First-principles data

With HSE06+D3, we obtain for C4O2Se4 (space group P21/c, no. 14) (biaxially strained by +1.5% in the (010) plane) a longest O bond length in the first coordination shell of 1.201 Å and a strain component in the direction normal to (010) of -0.688 %.
With GGA-PBEsol, we obtain for Ga2AlN3 (space group C222) a mean atomic volume of 11.1 Å³/atom.